crystal	case	functional	remark	result
gaseous Ta(NtBu)Br2	name: dibromo(tert-butylimido)tantalum	ωB97M-V//ωB97X-D3(BJ)	not checked against measurements	vertical ionization energy 8.01 eV; adiabatic ionization energy 7.63 eV; vertical electron affinity (VEA) 1.48 eV
gaseous AgCl(CO)	name: carbonylchlorosilver	r2SCAN-D4//ωB97X-D3(BJ)	not checked against measurements	vertical ionization energy 9.99 eV; adiabatic ionization energy 9.97 eV; vertical electron affinity (VEA) 0.66 eV; adiabatic electron affinity (AEA) 1.05 eV; anion vertical electron detachment energy (VEDE) 1.66 eV
gaseous RhCl(OH)	name: chloro(hydroxo)rhodium	ωB97M-V//ωB97X-D3(BJ)	not checked against measurements	vertical ionization energy 10.04 eV; adiabatic ionization energy 9.80 eV; vertical electron affinity (VEA) 2.45 eV; adiabatic electron affinity (AEA) 2.62 eV; anion vertical electron detachment energy (VEDE) 2.80 eV
gaseous AlCl3(thf)	name: trichloro(tetrahydrofuran)aluminium	ωB97M-V//ωB97X-D3(BJ)	not checked against measurements	vertical ionization energy 10.74 eV; adiabatic ionization energy 9.94 eV
gaseous Si(NEt2)2	name: bis(diethylamido)silicon	ωB97M-V//ωB97X-D3(BJ)	not checked against measurements	vertical ionization energy 7.53 eV; adiabatic ionization energy 7.19 eV
gaseous PH2(NEtMe)	name: (ethylmethylamino)phosphine	r2SCAN-D4//ωB97X-D3(BJ)	not checked against measurements	vertical ionization energy 8.29 eV; adiabatic ionization energy 7.47 eV
gaseous SbF2Br	name: bromodifluoroantimony	ωB97M-V//ωB97X-D3(BJ)	not checked against measurements	vertical ionization energy 11.01 eV; adiabatic ionization energy 10.57 eV; vertical electron affinity (VEA) 0.28 eV; adiabatic electron affinity (AEA) 1.57 eV; anion vertical electron detachment energy (VEDE) 3.40 eV
gaseous RuCpMe	name: (cyclopentadienyl)(methyl)ruthenium	PBE0-D3(BJ)//ωB97X-D3(BJ)	not checked against measurements	vertical ionization energy 7.09 eV; adiabatic ionization energy 6.83 eV
gaseous SnFI	name: fluoroiodotin	ωB97M-V//ωB97X-D3(BJ)	not checked against measurements	vertical ionization energy 9.56 eV; adiabatic ionization energy 9.10 eV; adiabatic electron affinity (AEA) 1.56 eV
gaseous ReOF4	name: tetrafluorooxorhenium	PBE0-D3(BJ)//ωB97X-D3(BJ)	not checked against measurements	vertical ionization energy 10.87 eV; adiabatic ionization energy 10.46 eV; vertical electron affinity (VEA) 2.26 eV; adiabatic electron affinity (AEA) 2.63 eV; anion vertical electron detachment energy (VEDE) 3.18 eV
gaseous NiI2	name: nickel diiodide	B2GP-PLYP-D3(BJ)//ωB97X-D3(BJ)	not checked against measurements	vertical ionization energy 8.86 eV; adiabatic electron affinity (AEA) 3.88 eV
gaseous MoO2Br2	name: dibromodioxomolybdenum	B2GP-PLYP-D3(BJ)//ωB97X-D3(BJ)	not checked against measurements	vertical ionization energy 11.09 eV; adiabatic ionization energy 10.94 eV; vertical electron affinity (VEA) 1.77 eV; adiabatic electron affinity (AEA) 2.45 eV; anion vertical electron detachment energy (VEDE) 2.72 eV
gaseous CuCl(NH3)	name: amminechlorocopper	PBE0-D3(BJ)//ωB97X-D3(BJ)	not checked against measurements; the double hybrid and the other functionals disagree	vertical ionization energy 8.79 eV; adiabatic ionization energy 8.74 eV
gaseous GaMe(NHMe)	name: methyl(methylamido)gallium	ωB97M-V//ωB97X-D3(BJ)	not checked against measurements	vertical ionization energy 7.34 eV; adiabatic ionization energy 6.14 eV; vertical electron affinity (VEA) 0.72 eV; adiabatic electron affinity (AEA) 1.22 eV; anion vertical electron detachment energy (VEDE) 1.53 eV
gaseous InH2Br	name: bromodihydridoindium	r2SCAN-D4//ωB97X-D3(BJ)	not checked against measurements	vertical ionization energy 9.90 eV; adiabatic ionization energy 9.75 eV; vertical electron affinity (VEA) 0.61 eV; adiabatic electron affinity (AEA) 1.22 eV; anion vertical electron detachment energy (VEDE) 2.04 eV
gaseous Sn(SMe)4	name: tetrakis(methanethiolato)tin	B2GP-PLYP-D3(BJ)//ωB97X-D3(BJ)	not checked against measurements	vertical ionization energy 8.80 eV; adiabatic ionization energy 8.10 eV; adiabatic electron affinity (AEA) 1.13 eV; anion vertical electron detachment energy (VEDE) 2.25 eV